Relaxed structures from a DFT study of these cases:
- (ethylcyclopentadienyl)(pyrrolyl)ruthenium adsorbed on a full inhibitor layer of (dimethylamino)trimethylsilane (bound by SiMe3(NMe2) + H* → SiC3H9* + C2H7N; 2.8 per nm²) on amorphous SiO2 with 4.1 OH per nm²
- the reaction O-H* + Ru(EtCp)(NC4H4) → O-Ru(EtCp)* + pyrrole (Ru(EtCp)(NC4H4) = (ethylcyclopentadienyl)(pyrrolyl)ruthenium) at a full inhibitor layer of (dimethylamino)trimethylsilane (bound by SiMe3(NMe2) + H* → SiC3H9* + C2H7N; 2.8 per nm²) on amorphous SiO2 with 4.1 OH per nm²
- the reaction O-[C3H9Si]* + Ru(EtCp)(NC4H4) → O-Ru(NC4H4)* + [C3H9Si]EtCp (Ru(EtCp)(NC4H4) = (ethylcyclopentadienyl)(pyrrolyl)ruthenium) at a full inhibitor layer of (dimethylamino)trimethylsilane (bound by SiMe3(NMe2) + H* → SiC3H9* + C2H7N; 2.8 per nm²) on amorphous SiO2 with 4.1 OH per nm²
- (ethylcyclopentadienyl)(pyrrolyl)ruthenium adsorbed on a full inhibitor layer of (dimethylamino)trimethylsilane (bound by SiMe3(NMe2) + H* → SiC3H9* + C2H7N; 2.8 per nm²), less one molecule per cell, on amorphous SiO2 with 4.1 OH per nm²
- the reaction O-H* + Ru(EtCp)(NC4H4) → O-Ru(EtCp)* + pyrrole (Ru(EtCp)(NC4H4) = (ethylcyclopentadienyl)(pyrrolyl)ruthenium) at a full inhibitor layer of (dimethylamino)trimethylsilane (bound by SiMe3(NMe2) + H* → SiC3H9* + C2H7N; 2.8 per nm²), less one molecule per cell, on amorphous SiO2 with 4.1 OH per nm²
- the reaction O-[C3H9Si]* + Ru(EtCp)(NC4H4) → O-Ru(NC4H4)* + [C3H9Si]EtCp (Ru(EtCp)(NC4H4) = (ethylcyclopentadienyl)(pyrrolyl)ruthenium) at a full inhibitor layer of (dimethylamino)trimethylsilane (bound by SiMe3(NMe2) + H* → SiC3H9* + C2H7N; 2.8 per nm²), less one molecule per cell, on amorphous SiO2 with 4.1 OH per nm²

They can include metastable forms and reference structures, such as a clean host or a free molecule. Learned potentials proposed many of the starting structures, and made any amorphous part.

A slab (C23H57NO60RuSi33), relaxed in r2SCAN+rVV10 with the first 34 atoms held:
175
Lattice="12.0481 0 0 -0.1842 12.0409 0 0 0 32.5" pbc="T T F"
H 6.495 8.504 6
H 1.397 2.37 6.221
H 5.891 4.253 6.189
H 11.44 11.547 6.236
O 0.269 11.591 6.618
O 0.771 2.226 6.933
O 8.161 3.645 7.092
H 10.633 4.226 7.212
Si 6.606 3.958 7.436
Si 6.571 8.685 7.449
Si 0.771 0.764 7.654
O 7.192 10.182 7.744
H 2.94 4.14 7.884
Si 9.444 3.98 8.027
O 5.941 2.668 8.148
O 7.549 7.546 8.092
O 5.076 8.57 8.086
O 2.237 0.405 8.21
O 6.488 5.182 8.481
O 9.145 0.083 8.704
O 11.695 0.874 8.784
O 9.067 5.368 8.81
O 3.884 10.753 8.875
O 9.703 2.679 8.951
Si 7.654 6.183 8.968
Si 7.948 10.878 9.001
Si 3.326 0.06 9.347
Si 10.2 1.178 9.301
Si 4.285 9.267 9.312
O 8.806 9.659 9.647
O 2.968 8.441 9.835
O 6.863 11.426 10.101
O 5.329 9.28 10.562
O 2.308 11.819 10.685
Si 3.004 4.302 9.327
O 2.996 5.896 9.467
O 4.466 1.166 9.662
Si 5.35 2.522 9.653
O 4.372 3.752 9.985
O 1.797 3.587 10.14
O 7.303 6.454 10.517
Si 2.837 7.023 10.583
O 6.539 2.647 10.749
O 10.336 1.106 10.909
Si 9.218 9.5 11.216
O 1.394 6.773 11.295
O 10.686 10.056 11.534
O 11.747 3.269 11.555
O 4.135 7.03 11.578
O 9.036 3.2 11.732
Si 1.316 3.31 11.664
O 9.028 7.978 11.696
Si 7.112 11.487 11.72
Si 10.445 2.387 11.912
Si 7.695 7.088 11.936
Si 4.983 8.391 11.907
Si 7.596 2.477 11.956
Si 2.013 0.29 12.136
O 7.896 0.894 12.064
O 8.202 10.38 12.096
O 1.995 1.926 12.21
O 0.322 11.858 12.398
O 6.426 7.965 12.514
O 1.738 4.565 12.633
Si 1.179 6.096 12.77
O 5.921 11.229 12.789
O 4.019 9.249 12.866
Si 11.38 10.677 12.861
O 8.026 5.982 13.049
O 2.766 11.603 13.246
O 10.667 1.911 13.427
O 7.046 2.899 13.421
O 0.196 9.427 13.43
O 11.753 6.03 13.453
O 1.933 7.204 13.7
Si 3.384 10.269 13.947
O 10.325 11.375 13.901
Si 1.142 8.486 14.357
Si 5.932 11.347 14.435
Si 10.173 0.828 14.518
H 4.194 3.423 14.525
H 5.109 4.932 14.623
Si 8.347 6.224 14.631
H 1.493 2.27 14.732
H 6.727 7.746 14.742
O 6.046 0.876 14.795
O 8.615 1.185 14.821
Si 7.211 1.988 14.769
O 9.74 7.054 14.761
Si 11.256 6.537 14.942
O 2.332 9.442 14.857
O 4.541 10.718 14.962
C 4.511 4.222 15.2
O 7.14 10.585 15.162
H 1.079 11.502 15.167
O 7.129 7.068 15.297
O 8.619 4.867 15.425
O 0.135 7.806 15.427
H 3.61 4.744 15.534
H 0.644 3.484 15.689
H 7.928 4.237 15.701
C 1.247 2.577 15.753
O 10.917 1.03 15.92
O 6.937 2.953 16.042
O 11.406 5.392 16.052
H 9.592 8.999 16.108
H 2.191 2.822 16.243
C 1.075 11.644 16.247
H 10.088 10.672 16.372
Si 0.375 1.176 16.605
Si 5.483 3.576 16.65
H 2.115 11.652 16.581
C 9.429 9.881 16.727
H 0.589 10.778 16.7
Si 7.656 10.415 16.754
H 4.316 1.393 16.954
H 6.167 8.407 16.998
H 3.737 9.088 17.173
H 10.007 3.02 17.331
H 6.546 5.723 17.318
H 8.402 0.745 17.376
H 6.68 0.39 17.623
C 4.583 2.244 17.585
C 6.577 9.181 17.645
Si 11.093 5.244 17.683
H 1.333 7.919 17.719
H 9.732 9.637 17.75
C 7.506 12.022 17.689
C 5.943 4.955 17.806
H 9.392 7.039 17.842
H 8.863 4.245 17.863
C 3.032 9.358 17.942
H 3.66 2.653 18.008
C 9.877 3.87 18.002
H 1.209 4.084 18.094
H 11.008 7.695 18.119
H 5.024 5.44 18.15
C 1.776 8.758 18.23
H 5.755 9.683 18.162
C 10.359 6.838 18.312
C 0.19 1.351 18.448
H 5.18 1.872 18.42
H 1.34 5.814 18.427
H 7.181 8.67 18.402
C 0.687 4.943 18.519
H 6.476 4.589 18.687
N 3.26 10.459 18.749
H 7.69 11.805 18.747
H 11.661 0.505 18.832
H 11.76 2.269 18.778
H 1.185 1.302 18.902
H 9.961 3.511 19.031
C 1.204 9.528 19.283
H 10.197 6.773 19.392
H 0.545 4.752 19.587
C 2.151 10.554 19.571
H 5.577 7.156 19.716
H 0.248 9.377 19.758
Ru 3.1 8.664 19.989
H 3.29 5.757 20.091
H 2.069 11.352 20.293
C 4.8 7.382 20.43
C 3.591 6.647 20.623
H 6.596 9.383 20.64
H 4.929 11.227 20.653
C 4.807 8.495 21.333
C 5.912 9.494 21.485
C 2.841 7.301 21.649
C 5.441 10.942 21.574
H 6.287 11.614 21.728
H 1.878 6.991 22.026
C 3.592 8.435 22.089
H 6.487 9.237 22.383
H 4.749 11.086 22.406
H 3.29 9.132 22.856

A slab (C23H57NO60RuSi33), relaxed in r2SCAN+rVV10 with the first 34 atoms held:
175
Lattice="12.0481 0 0 -0.1842 12.0409 0 0 0 32.5" pbc="T T F"
H 6.495 8.504 6
H 1.397 2.37 6.221
H 5.891 4.253 6.189
H 11.44 11.547 6.236
O 0.269 11.591 6.618
O 0.771 2.226 6.933
O 8.161 3.645 7.092
H 10.633 4.226 7.212
Si 6.606 3.958 7.436
Si 6.571 8.685 7.449
Si 0.771 0.764 7.654
O 7.192 10.182 7.744
H 2.94 4.14 7.884
Si 9.444 3.98 8.027
O 5.941 2.668 8.148
O 7.549 7.546 8.092
O 5.076 8.57 8.086
O 2.237 0.405 8.21
O 6.488 5.182 8.481
O 9.145 0.083 8.704
O 11.695 0.874 8.784
O 9.067 5.368 8.81
O 3.884 10.753 8.875
O 9.703 2.679 8.951
Si 7.654 6.183 8.968
Si 7.948 10.878 9.001
Si 3.326 0.06 9.347
Si 10.2 1.178 9.301
Si 4.285 9.267 9.312
O 8.806 9.659 9.647
O 2.968 8.441 9.835
O 6.863 11.426 10.101
O 5.329 9.28 10.562
O 2.308 11.819 10.685
Si 3.003 4.301 9.329
O 2.988 5.895 9.47
O 4.466 1.167 9.662
Si 5.351 2.522 9.654
O 4.373 3.753 9.985
O 1.799 3.583 10.145
O 7.299 6.459 10.514
Si 2.837 7.024 10.586
O 6.543 2.648 10.747
O 10.336 1.103 10.909
Si 9.219 9.499 11.215
O 1.398 6.778 11.306
O 10.69 10.046 11.533
O 11.749 3.263 11.563
O 4.136 7.029 11.577
O 9.042 3.194 11.74
Si 1.317 3.309 11.67
O 9.026 7.978 11.696
Si 7.113 11.487 11.718
Si 10.449 2.377 11.919
Si 7.693 7.089 11.935
Si 4.984 8.39 11.908
Si 7.598 2.477 11.956
Si 2.009 0.288 12.136
O 7.894 0.893 12.066
O 8.205 10.382 12.095
O 1.996 1.923 12.218
O 0.316 11.859 12.393
O 6.425 7.964 12.518
O 1.736 4.565 12.638
Si 1.181 6.098 12.779
O 5.912 11.226 12.775
O 4.016 9.244 12.868
Si 11.385 10.67 12.858
O 8.024 5.973 13.035
O 2.755 11.594 13.248
O 10.676 1.892 13.432
O 7.044 2.898 13.419
O 0.218 9.431 13.424
O 11.752 6.038 13.456
O 1.936 7.2 13.715
Si 3.383 10.263 13.948
O 10.326 11.354 13.902
Si 1.144 8.485 14.366
Si 5.932 11.345 14.419
Si 10.176 0.807 14.52
H 4.183 3.532 14.59
Si 8.356 6.177 14.618
H 5.124 5.024 14.724
O 6.048 0.874 14.782
O 8.621 1.182 14.819
Si 7.216 1.984 14.763
H 1.467 2.276 14.807
O 9.727 7.043 14.759
H 6.689 7.65 14.816
Si 11.25 6.544 14.946
O 2.335 9.442 14.872
O 4.54 10.726 14.957
O 7.146 10.586 15.136
C 4.529 4.3 15.287
O 7.117 6.955 15.326
H 1.32 11.589 15.278
O 8.666 4.798 15.357
O 0.119 7.823 15.427
H 7.971 4.198 15.685
H 3.644 4.821 15.666
C 1.217 2.573 15.83
H 0.603 3.472 15.768
O 10.925 0.982 15.923
O 6.943 2.942 16.04
O 11.404 5.398 16.052
H 9.528 8.962 16.173
H 2.156 2.831 16.323
C 1.103 11.638 16.343
H 10.031 10.634 16.439
H 0.511 10.756 16.6
Si 0.351 1.155 16.662
Si 5.515 3.577 16.687
C 9.36 9.848 16.785
Si 7.596 10.41 16.751
H 4.317 1.402 16.923
H 2.055 11.568 16.876
H 6.618 8.181 17.222
H 3.007 8.773 17.156
H 9.965 3.033 17.318
H 5.395 9.452 17.321
H 8.478 0.676 17.4
H 6.723 0.521 17.467
H 6.555 5.702 17.454
C 4.586 2.234 17.578
C 6.433 9.202 17.553
Si 11.069 5.255 17.68
C 7.477 12.039 17.655
H 8.833 4.278 17.823
H 9.374 7.059 17.775
H 9.631 9.607 17.816
C 6.034 4.863 17.919
H 3.666 2.651 17.998
C 9.838 3.89 17.981
C 2.706 8.461 18.144
H 1.124 4.033 18.188
H 10.984 7.689 18.155
H 1.339 5.783 18.319
C 10.312 6.84 18.293
H 5.171 1.847 18.415
H 5.139 5.254 18.409
H 0.696 9.414 18.371
C 0.086 1.322 18.498
C 0.653 4.957 18.525
H 6.532 9.246 18.642
H 4.869 11.496 18.637
H 6.672 4.434 18.695
H 7.526 11.838 18.73
H 11.362 2.035 18.773
C 1.48 8.804 18.793
H 11.862 0.347 18.913
H 4.458 7.28 18.87
H 1.012 1.64 18.984
H 9.897 3.543 19.016
C 3.462 7.655 19.048
H 10.083 6.758 19.359
H 2.649 0.385 19.541
H 0.529 4.893 19.61
C 4.4 11.3 19.588
Ru 3.135 9.592 19.95
H 10.968 9.459 19.984
C 1.464 8.206 20.095
C 3.151 11.785 20.068
C 2.697 7.493 20.244
N 5.031 10.513 20.532
C 11.486 9.463 20.946
H 11.799 7.336 20.98
H 0.016 10.387 21.01
H 2.994 6.93 21.117
C 0.347 8.25 21.089
C 3.007 11.256 21.383
C 4.178 10.482 21.62
H 10.724 9.475 21.727
H 0.773 8.216 22.096
H 2.191 11.423 22.069
H 4.455 9.948 22.516

A slab (C23H57NO60RuSi33), relaxed in r2SCAN+rVV10 with the first 34 atoms held:
175
Lattice="12.0481 0 0 -0.1842 12.0409 0 0 0 32.5" pbc="T T F"
H 6.495 8.504 6
H 1.397 2.37 6.221
H 5.891 4.253 6.189
H 11.44 11.547 6.236
O 0.269 11.591 6.618
O 0.771 2.226 6.933
O 8.161 3.645 7.092
H 10.633 4.226 7.212
Si 6.606 3.958 7.436
Si 6.571 8.685 7.449
Si 0.771 0.764 7.654
O 7.192 10.182 7.744
H 2.94 4.14 7.884
Si 9.444 3.98 8.027
O 5.941 2.668 8.148
O 7.549 7.546 8.092
O 5.076 8.57 8.086
O 2.237 0.405 8.21
O 6.488 5.182 8.481
O 9.145 0.083 8.704
O 11.695 0.874 8.784
O 9.067 5.368 8.81
O 3.884 10.753 8.875
O 9.703 2.679 8.951
Si 7.654 6.183 8.968
Si 7.948 10.878 9.001
Si 3.326 0.06 9.347
Si 10.2 1.178 9.301
Si 4.285 9.267 9.312
O 8.806 9.659 9.647
O 2.968 8.441 9.835
O 6.863 11.426 10.101
O 5.329 9.28 10.562
O 2.308 11.819 10.685
Si 3.004 4.3 9.328
O 2.995 5.896 9.465
O 4.466 1.166 9.662
Si 5.351 2.522 9.653
O 4.374 3.752 9.985
O 1.8 3.585 10.144
O 7.3 6.453 10.516
Si 2.838 7.022 10.582
O 6.543 2.648 10.747
O 10.335 1.102 10.909
Si 9.216 9.499 11.217
O 1.396 6.771 11.294
O 10.686 10.045 11.544
O 11.748 3.263 11.557
O 4.135 7.029 11.576
O 9.042 3.197 11.736
Si 1.316 3.307 11.668
O 9.023 7.977 11.695
Si 7.112 11.49 11.718
Si 10.448 2.38 11.916
Si 7.692 7.086 11.936
Si 4.982 8.389 11.906
Si 7.598 2.479 11.955
Si 2.006 0.286 12.136
O 7.895 0.895 12.066
O 8.199 10.381 12.096
O 1.992 1.921 12.215
O 0.314 11.854 12.393
O 6.424 7.963 12.515
O 1.734 4.563 12.636
Si 1.178 6.097 12.768
O 5.911 11.236 12.778
O 4.021 9.246 12.869
Si 11.381 10.67 12.868
O 8.021 5.98 13.048
O 2.752 11.59 13.247
O 10.674 1.899 13.43
O 7.046 2.906 13.417
O 11.748 6.04 13.44
O 0.208 9.429 13.44
O 1.934 7.199 13.702
Si 3.382 10.263 13.948
O 10.324 11.363 13.909
Si 1.144 8.477 14.366
Si 5.924 11.359 14.421
Si 10.175 0.819 14.524
H 4.18 3.482 14.597
Si 8.345 6.226 14.628
H 5.08 5 14.71
H 6.695 7.72 14.728
O 6.044 0.886 14.787
O 8.618 1.191 14.818
Si 7.213 1.996 14.765
H 1.524 2.231 14.833
O 9.737 7.06 14.754
Si 11.252 6.534 14.935
O 2.341 9.429 14.867
O 4.535 10.733 14.957
O 7.136 10.599 15.144
C 4.505 4.268 15.283
O 7.125 7.07 15.294
H 1.234 11.519 15.251
O 8.62 4.873 15.425
O 0.133 7.799 15.431
H 7.929 4.24 15.695
H 3.607 4.77 15.655
H 0.681 3.434 15.804
O 10.917 1.004 15.927
C 1.268 2.516 15.858
O 6.943 2.96 16.037
O 11.39 5.368 16.022
H 9.492 8.934 16.181
C 1.042 11.573 16.322
H 2.205 2.735 16.372
H 10.021 10.601 16.427
H 0.439 10.703 16.593
Si 0.353 1.117 16.671
Si 5.513 3.593 16.692
C 9.341 9.827 16.785
Si 7.589 10.423 16.751
H 1.999 11.498 16.845
H 4.369 1.399 17.015
H 6.45 8.25 17.151
H 2.801 8.974 17.18
H 10.079 2.92 17.288
H 8.47 0.703 17.371
H 6.555 5.751 17.354
H 6.721 0.513 17.521
H 5.374 9.613 17.494
C 4.637 2.257 17.637
Si 11.049 5.202 17.646
C 6.402 9.251 17.578
C 7.679 0.01 17.661
H 9.258 6.918 17.731
H 8.873 4.093 17.798
H 9.616 9.594 17.817
C 9.902 3.768 17.95
C 6.035 4.938 17.863
H 3.715 2.643 18.081
H 10.831 7.627 18.125
H 1.179 4.117 18.164
C 2.526 8.618 18.162
H 5.142 5.357 18.335
H 1.277 5.878 18.293
C 10.201 6.745 18.255
H 0.426 9.358 18.383
C 0.137 1.27 18.508
H 5.253 1.902 18.465
C 0.646 5.009 18.499
H 6.635 9.178 18.645
H 6.677 4.549 18.656
H 7.605 11.853 18.732
C 1.263 8.821 18.803
H 11.496 0.498 18.866
H 11.829 2.236 18.856
H 4.384 7.601 18.878
H 1.118 1.074 18.952
H 9.991 3.418 18.982
H 4.928 11.498 18.988
C 3.359 7.887 19.06
H 9.971 6.649 19.321
H 0.527 4.937 19.584
N 2.969 11.948 19.733
C 4.234 11.395 19.808
H 10.723 9.263 20.035
Ru 2.82 9.776 19.973
C 1.303 8.217 20.1
C 2.612 7.65 20.257
H 11.724 7.156 20.929
C 2.36 11.653 20.94
C 11.215 9.243 21.009
H 2.963 7.124 21.132
C 0.186 8.114 21.09
C 4.446 10.755 21.064
H 1.36 12.003 21.145
H 11.7 10.21 21.159
H 5.343 10.253 21.392
H 10.44 9.122 21.767
C 3.233 10.922 21.795
H 0.613 8.065 22.096
H 3.02 10.575 22.794

A slab (C12H44O60Si33), relaxed in r2SCAN+rVV10 with the first 34 atoms held:
149
Lattice="12.0481 0 0 -0.1842 12.0409 0 0 0 27.5" pbc="T T F"
H 6.495 8.504 6
H 1.397 2.37 6.221
H 5.891 4.253 6.189
H 11.44 11.547 6.235
O 0.269 11.591 6.618
O 0.771 2.226 6.933
O 8.161 3.645 7.092
H 10.633 4.226 7.212
Si 6.606 3.958 7.436
Si 6.571 8.685 7.449
Si 0.771 0.764 7.654
O 7.192 10.182 7.743
H 2.94 4.14 7.884
Si 9.444 3.98 8.027
O 5.941 2.668 8.148
O 7.549 7.546 8.092
O 5.076 8.57 8.086
O 2.237 0.405 8.21
O 6.488 5.182 8.481
O 9.145 0.083 8.704
O 11.695 0.874 8.784
O 9.067 5.368 8.81
O 3.884 10.753 8.875
O 9.703 2.679 8.951
Si 7.654 6.183 8.968
Si 7.948 10.878 9
Si 3.326 0.06 9.347
Si 10.2 1.178 9.301
Si 4.285 9.267 9.312
O 8.806 9.659 9.647
O 2.968 8.441 9.835
O 6.863 11.426 10.101
O 5.329 9.28 10.562
O 2.308 11.819 10.685
Si 3.009 4.298 9.328
O 3.027 5.894 9.453
O 4.472 1.161 9.663
Si 5.357 2.517 9.658
O 4.372 3.74 9.992
O 1.793 3.605 10.15
O 7.297 6.457 10.514
Si 2.856 7.017 10.57
O 6.547 2.644 10.758
O 10.334 1.098 10.91
Si 9.208 9.491 11.215
O 1.412 6.767 11.268
O 10.68 10.046 11.512
O 11.748 3.251 11.583
O 4.142 7.03 11.576
Si 1.316 3.313 11.674
O 9.018 7.971 11.704
Si 7.107 11.481 11.718
O 9.048 3.179 11.768
Si 10.453 2.357 11.939
Si 7.685 7.08 11.941
Si 4.98 8.395 11.912
Si 7.599 2.468 11.973
Si 1.998 0.293 12.128
O 7.893 0.883 12.076
O 8.192 10.371 12.097
O 1.997 1.926 12.211
O 0.304 11.86 12.376
O 6.42 7.962 12.523
O 1.735 4.569 12.643
Si 1.187 6.108 12.742
Si 11.385 10.659 12.832
O 5.899 11.228 12.771
O 4.006 9.242 12.877
O 8.003 5.957 13.04
O 2.741 11.598 13.237
O 10.685 1.855 13.45
O 7.053 2.884 13.442
O 11.734 6.082 13.356
O 0.219 9.413 13.377
O 1.942 7.205 13.689
Si 3.358 10.271 13.944
O 10.331 11.315 13.899
Si 1.139 8.483 14.338
Si 5.907 11.341 14.414
Si 10.184 0.763 14.533
Si 8.34 6.161 14.625
O 9.728 6.998 14.748
H 6.676 7.63 14.749
O 6.054 0.864 14.798
O 8.632 1.151 14.828
Si 7.232 1.963 14.782
H 4.138 3.17 14.753
H 4.889 4.771 14.772
H 1.883 0.99 14.94
Si 11.26 6.521 14.871
O 2.292 9.476 14.869
O 4.508 10.745 14.953
O 7.101 10.55 15.134
O 7.119 6.987 15.314
C 4.414 4.009 15.397
O 8.639 4.798 15.399
O 0.108 7.803 15.381
H 1.27 2.524 15.553
H 7.954 4.189 15.726
H 3.489 4.436 15.794
O 10.924 0.889 15.948
C 1.614 1.528 15.85
O 11.501 5.324 15.904
H 0.097 10.319 16.031
O 6.974 2.905 16.075
H 9.838 10.056 16.238
H 2.529 1.643 16.433
H 9.086 8.481 16.431
Si 0.283 0.635 16.792
Si 5.545 3.482 16.776
C 9.112 9.493 16.827
Si 7.462 10.314 16.758
C 0.39 10.847 16.936
H 5.948 8.359 17.006
H 1.439 10.621 17.133
H 4.608 1.225 17.259
H 6.488 5.721 17.28
H 8.627 0.486 17.37
H 10.22 3.003 17.365
H 6.869 0.519 17.53
H 1.539 3.845 17.531
C 6.103 9.302 17.532
H 5.158 9.849 17.541
Si 11.464 5.158 17.558
C 7.571 11.941 17.664
C 4.793 2.141 17.825
H 1.814 5.565 17.82
H 11.841 10.435 17.751
H 9.192 4.342 17.864
C 6.045 4.906 17.855
H 9.474 9.455 17.857
C 10.176 3.89 17.999
C 1.16 4.721 18.06
H 9.964 7.045 18.114
H 11.642 7.594 18.059
H 3.837 2.49 18.227
H 5.167 5.305 18.37
C 10.992 6.771 18.361
C 0.111 1.254 18.538
H 0.144 2.334 18.645
H 6.759 4.587 18.618
H 6.364 9.064 18.567
H 5.435 1.897 18.674
H 7.657 11.727 18.735
H 11.226 0.895 18.981
H 10.264 3.574 19.041
H 0.935 0.832 19.122
H 1.243 4.532 19.133
H 11.051 6.672 19.449

A slab (C12H44O60Si33), relaxed in r2SCAN+rVV10 with the first 34 atoms held:
149
Lattice="12.0481 0 0 -0.1842 12.0409 0 0 0 27.5" pbc="T T F"
H 6.495 8.504 6
H 1.397 2.37 6.221
H 5.891 4.253 6.189
H 11.44 11.547 6.235
O 0.269 11.591 6.618
O 0.771 2.226 6.933
O 8.161 3.645 7.092
H 10.633 4.226 7.212
Si 6.606 3.958 7.436
Si 6.571 8.685 7.449
Si 0.771 0.764 7.654
O 7.192 10.182 7.743
H 2.94 4.14 7.884
Si 9.444 3.98 8.027
O 5.941 2.668 8.148
O 7.549 7.546 8.092
O 5.076 8.57 8.086
O 2.237 0.405 8.21
O 6.488 5.182 8.481
O 9.145 0.083 8.704
O 11.695 0.874 8.784
O 9.067 5.368 8.81
O 3.884 10.753 8.875
O 9.703 2.679 8.951
Si 7.654 6.183 8.968
Si 7.948 10.878 9
Si 3.326 0.06 9.347
Si 10.2 1.178 9.301
Si 4.285 9.267 9.312
O 8.806 9.659 9.647
O 2.968 8.441 9.835
O 6.863 11.426 10.101
O 5.329 9.28 10.562
O 2.308 11.819 10.685
Si 3.009 4.307 9.33
O 3.022 5.901 9.473
O 4.47 1.163 9.661
Si 5.356 2.516 9.656
O 4.369 3.739 9.99
O 1.785 3.623 10.148
O 7.355 6.453 10.532
Si 2.852 7.028 10.588
O 6.554 2.638 10.745
O 10.352 1.097 10.907
Si 9.199 9.503 11.215
O 1.407 6.778 11.298
O 10.671 10.094 11.441
O 11.76 3.266 11.608
O 4.131 7.045 11.599
Si 1.333 3.335 11.679
O 9.051 7.991 11.738
Si 7.104 11.501 11.712
O 9.058 3.185 11.75
Si 10.461 2.358 11.921
Si 5.004 8.394 11.927
Si 7.604 2.47 11.962
Si 7.732 7.072 11.977
Si 2.009 0.324 12.12
O 7.932 0.891 12.059
O 8.164 10.367 12.093
O 2.03 1.956 12.205
O 0.295 11.939 12.345
O 6.439 7.924 12.517
O 1.763 4.587 12.65
Si 11.382 10.714 12.75
O 5.859 11.315 12.728
Si 1.204 6.119 12.777
O 4.036 9.264 12.891
O 8.134 5.949 13.049
O 2.742 11.635 13.235
O 0.265 9.486 13.253
O 7.032 2.897 13.414
O 10.666 1.889 13.454
O 11.779 6.023 13.467
O 1.917 7.259 13.711
O 10.28 11.33 13.784
Si 3.378 10.313 13.935
H 10.038 3.761 14.198
Si 1.119 8.579 14.281
Si 5.908 11.404 14.375
Si 10.145 0.739 14.49
Si 8.659 5.578 14.54
H 4.082 2.962 14.679
O 9.269 4.078 14.678
O 6.075 0.912 14.8
O 8.619 1.17 14.831
Si 7.244 2.033 14.793
H 4.716 4.608 14.826
O 2.27 9.553 14.85
O 4.519 10.803 14.945
Si 11.406 6.521 15.001
O 9.805 6.641 15.003
O 7.133 10.577 14.977
H 1.706 1.375 15.212
O 0.013 7.993 15.304
C 4.269 3.778 15.381
O 7.433 5.639 15.581
H 9.512 8.93 15.562
H 3.3 4.111 15.76
O 10.916 0.748 15.876
H 1.02 2.873 15.854
H 7.283 4.761 15.966
H 6.397 7.765 16.023
C 1.395 1.884 16.131
O 6.917 2.957 16.086
O -0.005 5.552 16.125
H 2.929 6.466 16.201
C 9.262 9.485 16.464
Si 7.474 9.954 16.488
H 9.895 10.374 16.496
H 0.852 10.663 16.485
H 2.29 2.012 16.737
Si 5.397 3.265 16.768
C 6.321 8.53 16.796
H 5.287 8.884 16.832
H 2.297 7.961 16.895
Si 0.09 0.864 16.97
H 4.57 0.93 17.062
C 2.433 6.893 17.076
H 9.513 8.856 17.321
C 0.568 11.216 17.38
H 7.907 0.157 17.529
H 5.809 5.617 17.506
Si 0.838 6.024 17.505
C 4.799 1.777 17.71
H 6.546 8.049 17.752
C 7.189 11.274 17.771
H 3.127 6.797 17.916
H -0.162 10.619 17.932
H 6.128 11.507 17.874
H 1.906 3.823 17.95
C 5.635 4.653 17.986
H 11.581 8.067 17.977
H 1.465 11.306 17.999
H 3.898 2.037 18.273
H 10.862 2.541 18.273
H 5.553 1.467 18.436
C 11.351 1.59 18.491
C 1.264 4.514 18.497
C 11.779 7.134 18.507
H 4.73 4.74 18.593
H 6.467 4.451 18.665
H 10.823 6.652 18.722
H 7.545 10.928 18.745
H 10.58 0.896 18.84
H 0.38 3.969 18.824
H 0.011 1.738 19.308
H 1.806 4.836 19.39
H 0.201 7.386 19.462
